Computed values

We ran r2SCAN meta-GGA on rutile MgF₂ [#136] and found that its shear modulus is 55 GPa and its Young's modulus is 141 GPa. In the lab, it shows a shear modulus of 53.9 GPa and a Young's modulus of 138 GPa (298 K).

When ordered Cd₀.₅Zn₀.₅P₂ [#7] is calculated with r2SCAN meta-GGA, the shear modulus is 37 GPa and the Young's modulus is 95 GPa.

We ran r2SCAN+rVV10 on TiNb₃Te₃I₅ [#8] and found that its shear modulus is 18 GPa and its Young's modulus is 45 GPa.

We ran r2SCAN meta-GGA on Cu₂Ge₂Te₃ [#166] and found that its shear modulus is 24 GPa and its Young's modulus is 64 GPa.

When La₂YMg₂ [#166] is calculated with r2SCAN meta-GGA, the shear modulus is 20 GPa and the Young's modulus is 51 GPa.

When InSbS [Pnma] is calculated with r2SCAN+rVV10, the shear modulus is 20 GPa and the Young's modulus is 49 GPa.

When CrO₂ [#60] is calculated with r2SCAN+rVV10, the shear modulus is 130 GPa and the Young's modulus is 332 GPa.

When NaSr6In2O6 [I4/mmm] is calculated with r2SCAN meta-GGA, the shear modulus is 40 GPa and the Young's modulus is 99 GPa.

We ran r2SCAN+rVV10 on InNbI₃ [#2] and found that its shear modulus is 10 GPa and its Young's modulus is 26 GPa.

When LiCuO₂ [#12] is calculated with r2SCAN meta-GGA, the shear modulus is 49 GPa and the Young's modulus is 125 GPa.

When CuMn3N4 [I4/mmm] is calculated with r2SCAN meta-GGA, the shear modulus is 111 GPa and the Young's modulus is 285 GPa.

We ran r2SCAN meta-GGA on Pb₄Hf₃TiO₁₂ [#6] and found that its shear modulus is 62 GPa and its Young's modulus is 161 GPa.